Ta2NbC3 in P-3m1, (10-10) surface, 10.9 Å film
functional: PBEsol+DMFT
calculated band gap: 0.00 eV

Pb$_{3}$Sn$_{2}$HgTe$_{6}$ in No. 6, P at the Te position (next to 5 Pb and 1 Sn), 1 in 12
functional: MACE-MPA-0 (machine-learned potential)
ΔE$_{sub}$: 1.25 eV

Sc$_{8}$CAs$_{3}$S$_{3}$ in No. 166, Si at the As position, 1 in 6
functional: PBEsol
ΔE$_{sub}$: 1.61 eV

HfZr$_{3}$S$_{4}$Se$_{4}$ in No. 143, P at the S position (next to 1 Hf and 2 Zr), 1 in 12
functional: PBEsol
remark: doubtful: it includes the strain energy of another functional's geometry
ΔE$_{sub}$: 2.20 eV

MgZn5STe4Se in Pm
functional: SevenNet-l3i5+D3(BJ) (machine-learned potential)
arithmetic mean of the Voigt and Reuss shear moduli: 17.73 GPa
VRH Young's modulus: 47.93 GPa
maximum zone-centre phonon frequency ω$_{max}$ of the modelled cell: 327.6 cm⁻¹
enthalpy of mixing ΔH$_{mix}$ from the Pm end members MgZn$_{5}$SSe$_{5}$ and MgZn$_{5}$STe$_{5}$: 13.80 meV per atom
Hill-averaged Poisson ratio: 0.351
isotropic aggregate V$_{P}$: 3.898 km s⁻¹

Zr$_{4}$C$_{2}$TeSe in No. 187, Sn at the Zr position (site 1 of 2), 1 in 16
functional: HISS
near-Fermi-level density of states (DOS, window half-width ≈ 0.4 eV): 0.217 states/eV per atom

Cu$_{6}$SeS$_{3}$Cl$_{4}$ in No. 146
functional: PBEsol
atomic volume: 20.4 Å3/atom

Cu$_{8}$Al in No. 139
functional: HSE06
near-Fermi-level density of states (DOS, window half-width ≈ 0.2 eV): 0.246 states/eV per atom

Ca$_{2}$Ta$_{2}$Ni$_{11}$Pd in No. 139
functional: PBEsol
near-Fermi-level density of states (DOS, window half-width ≈ 0.4 eV): 0.864 states/eV per atom
enthalpy of mixing ΔH$_{mix}$ from the P4/mmm end members CaTaPd$_{6}$ and CaTaNi$_{6}$: 37.38 meV per atom

Bi2InSb3Te9 in P3m1
functional: mTASK
calculated widest gap in the density of states around E$_{F}$: 0.488 eV
calculated energy gap between occupied and unoccupied states: 0.488 eV

AgTeCl3F3 in Fmm2
functional: PET-MAD-S 1.6 (machine-learned potential)
remark: doubtful: the cell and its end members may not have kept one structure
enthalpy of mixing ΔH$_{mix}$ from the Fm$\bar{3}$m end members AgTeF$_{6}$ and AgTeCl$_{6}$: 0.035 meV per atom

ScSeS in No. 4, (100) face, 11.0 Å film
functional: WC
remark: doubtful: it includes the strain energy of another functional's geometry
surface energy γ: 0.70 J m⁻²

W3MoSi8 in Cmmm
functional: LAK
remark: doubtful: it includes the strain energy of another functional's geometry
heat of formation: -0.25 eV per atom

YHfCo$_{4}$ in No. 216, neutral antisite Hf on the Y sublattice, 24-atom cell
functional: MS-PBEl
near-Fermi-level density of states (DOS, window half-width ≈ 0.4 eV): 0.635 states/eV per atom
degree of spin polarisation around E$_{F}$: -5.42 %
M$_{tot}$ per cell: 14.42 Bohr magnetons
largest local spin magnetic moment μ$_{spin}$: 1.168 Bohr magnetons

Sn2Sb2STe4 in C2/m
functional: HSE06
calculated band gap: 0.24 eV

MoRuAl$_{4}$ in No. 65
functional: vdW-DF-C09
near-Fermi-level density of states (DOS, window half-width ≈ 0.2 eV): 0.906 states/eV per atom